First-principles data

HSE06 ΔSCF on r²SCAN+rVV10 geometries gives a surface In atom (bonded to 3 P, and to O of the adsorbate; 0.5 Å below the adsorbate-free surface's top heavy atom) beside intact adsorbed H2O2 on pristine InP(110) (coverage 0.68 per nm²) (remark: its lab check passed, but had no case like this; at best metastable, as a reacted form is lower) a binding energy offset of the indium 3d5/2 photoemission peak from the substrate's own peak of 0.16 eV.